First-principles data

Calculations on the 48 Ga atoms in amorphous In-Ga-Zn oxide (In:Ga:Zn = 1:4:1) (defect-free, quenched sample 7) with LAK on r²SCAN geometries (remark: such values missed their lab check; a learned potential made the glass) yield a mean size of the quadrupole coupling C_Q of ⁷¹Ga (over all) of 17.4 MHz, a mean size of the quadrupole coupling C_Q of ⁷¹Ga (over the 27 bonded to 4 O) of 18.3 MHz, a mean size of the quadrupole coupling C_Q of ⁷¹Ga (over the 18 bonded to 5 O) of 16.8 MHz and a mean size of the quadrupole coupling C_Q of ⁷¹Ga (over the 3 bonded to 6 O) of 13.2 MHz. Calculations on the 24 Ga atoms in amorphous ternary oxide containing gallium and zinc in a mole ratio of 1 to 2 (defect-free, quenched sample 7) with r²SCAN with semicore states (remark: such values missed their lab check; a learned potential made the glass) yield a mean size of the quadrupole coupling C_Q of ⁷¹Ga (over all) of 15.8 MHz and a mean size of the quadrupole coupling C_Q of ⁷¹Ga (over the 23 bonded to 4 O) of 15.4 MHz. Calculations on the 18 Ga atoms in amorphous ternary oxide containing indium and gallium in a mole ratio of 3 to 1 (defect-free, quenched sample 6) with r²SCAN with semicore states (remark: such values missed their lab check; a learned potential made the glass) yield a mean size of the quadrupole coupling C_Q of ⁷¹Ga (over all) of 16.4 MHz, a mean size of the quadrupole coupling C_Q of ⁷¹Ga (over the 10 bonded to 4 O) of 17.1 MHz and a mean size of the quadrupole coupling C_Q of ⁷¹Ga (over the 6 bonded to 5 O) of 16.4 MHz.